formula	space group	system	functional	remark	result
Ba$_{7}$Ti$_{6}$SiB$_{14}$O$_{42}$	R$\bar{3}$c	-	r²SCAN+rVV10	-	V/N 11.7 Å3/atom
Co$_{15}$CrY$_{8}$	R$\bar{3}$m	-	r2SCAN	-	formation energy per atom -0.06 eV per atom
Sc$_{2}$Sr$_{3}$O$_{7}$	I4/mmm	-	r2SCAN	the magnetic order is undecided	maximum local moment m$_{max}$ 0.41 μ_B; saturation magnetic polarisation J$_{s}$ 0.13 T; absolute spin polarisation at the Fermi level 100 %; FM stabilisation energy against the most favourable competing order 4 meV per magnetic atom
YGe3N5	P212121	-	r2SCAN	-	D$_{calc}$ 5.43 g/cc; energy above the convex hull of competing phases 110 meV atom⁻¹; cohesive energy E$_{c}$ 4.86 eV per atom
CrSi$_{3}$	C2/m	-	r2SCAN	-	formation energy per atom -0.10 eV per atom
Pt$_{2}$CoFe	P4/mmm	-	r2SCAN	-	D$_{calc}$ 15.38 g/cc; energy above the convex hull of competing phases 54 meV atom⁻¹; cohesive energy E$_{c}$ 5.43 eV per atom; DOS(E$_{F}$) 0.65 per eV per atom
FeP3N6	Ibam	-	r²SCAN+rVV10	-	formation energy per atom -0.45 eV per atom
BaAu2NbS4	I4/mmm	-	r2SCAN	-	formation energy per atom -0.97 eV per atom
FeMn$_{3}$B$_{2}$	Fmm2	-	r2SCAN	-	formation energy per atom -0.21 eV per atom
BiRuO4	Pna21	-	r2SCAN	-	D$_{calc}$ 8.18 g/cc; energy above the convex hull of competing phases 7 meV atom⁻¹; cohesive energy E$_{c}$ 4.52 eV per atom
NiMnSc2O6	R3	-	r²SCAN+U	the magnetic order is undecided	net magnetic moment μ 0.10 μ_B/atom
Li3Bi	P63/mmc	-	r²SCAN+rVV10	-	shear modulus 23.3 GPa; E-modulus 54.2 GPa
SnGeSiS$_{6}$	P1	-	r²SCAN+rVV10	-	D$_{calc}$ 3.28 g/cc; energy above the convex hull of competing phases 6 meV atom⁻¹; cohesive energy E$_{c}$ 3.98 eV per atom
Ga$_{3}$C	C2	-	r2SCAN	-	net magnetic moment μ 0.00 μ_B/atom
TiMnSi4	F222	-	r2SCAN	-	bulk modulus K 134 GPa
ZnCu$_{2}$O$_{4}$	Fd$\bar{3}$m	start: HSE06	spin-polarised G0W0 from HSE06	-	energy of the lowest unoccupied d state relative to the CBM (G0W0 on HSE06) 0.00 eV
Fe2Ni2PdAs4	P21/m	-	r²SCAN+rVV10	-	D$_{calc}$ 8.17 g/cc; energy above the convex hull of competing phases 89 meV atom⁻¹; cohesive energy E$_{c}$ 4.22 eV per atom; DOS(E$_{F}$) 0.47 per eV per atom
MnCoNaRbSe$_{3}$	P2$_{1}$2$_{1}$2$_{1}$	-	r2SCAN	-	formation energy per atom -0.96 eV per atom
SnIn$_{2}$NiO$_{6}$	R3	-	r²SCAN+U	-	formation energy per atom -1.77 eV per atom
V$_{3}$NbS$_{8}$	Cm	-	r2SCAN	-	net magnetic moment μ 0.33 μ_B/atom
MgLi$_{6}$Se$_{4}$	P$\bar{4}$2m	-	HSE06	-	calculated smallest valence-to-conduction band separation at the same k-point 3.81 eV; calculated band gap with SOC 3.71 eV
RuZnY$_{2}$O$_{6}$	P2$_{1}$/c	-	r2SCAN	-	maximum local moment m$_{max}$ 1.89 μ_B; saturation magnetic polarisation J$_{s}$ 0.00 T; FM stabilisation energy against the most favourable competing order -295 meV per magnetic atom
Al$_{2}$Ni$_{2}$O$_{5}$	C2/m	-	r²SCAN+U	-	D$_{calc}$ 5.00 g/cc; energy above the convex hull of competing phases 37 meV atom⁻¹
AuNiTe	P4/nmm	-	r²SCAN+rVV10	-	formation energy per atom 0.08 eV per atom
TiGe$_{3}$N$_{5}$	P3m1	-	r2SCAN	-	D$_{calc}$ 5.55 g/cc; energy above the convex hull of competing phases 74 meV atom⁻¹; cohesive energy E$_{c}$ 4.97 eV per atom; DOS(E$_{F}$) 0.09 per eV per atom
CdCu$_{3}$SbS$_{5}$	C222	-	r²SCAN+rVV10	-	V/N 20.2 Å3/atom
Mg2ZrO3	I-4m2	-	r2SCAN	-	D$_{calc}$ 4.85 g/cc; energy above the convex hull of competing phases 59 meV atom⁻¹; cohesive energy E$_{c}$ 5.83 eV per atom; DOS(E$_{F}$) 0.11 per eV per atom
Be$_{4}$ScC$_{2}$N	R3m	-	r²SCANh	-	calculated band-gap energy 1.31 eV
BeCo$_{2}$	I4/mmm	-	PBEsol+DMFT at 600 K with a fixed double counting, paramagnetic	-	DMFT gap in the paramagnetic phase 0.0 eV; mass enhancement m*/m from DFT+DMFT 2.01; DMFT Sommerfeld coefficient per mole of formula units 19.9 mJ/(mol K²); maximum DMFT instantaneous local moment √⟨m_z²⟩ 1.64 μ_B; largest long-lived local moment of the paramagnet along a single axis from dynamical mean-field theory 0.82 μ_B
La2NiMnO6	P-1	-	r²SCAN+U	-	shear modulus 52 GPa; E-modulus 138 GPa
Mn$_{4}$NbSc(10$\bar{1}$1) surface	R3m	-	r²SCAN+rVV10	-	surface energy 2.00 J/m2
IrRuO$_{3}$	P1	-	r2SCAN	-	V/N 11.0 Å3/atom